First-principles data

1. cubic Ca5Pd6Ge6 in Im-3m: RPBE (remark: +0.98 eV on another face) ΔE_H* − ΔE_CO* from RPBE 0.76 eV
2. monoclinic Zr3ZnGa3 in C2/m: RPBE (remark: +0.60 eV on another face) ΔE_H* − ΔE_CO* from RPBE 1.30 eV
3. eta-Nb3Ni2Si: RPBE (remark: +1.76 eV and +2.39 eV on other faces) ΔE_H* − ΔE_CO* from RPBE 2.37 eV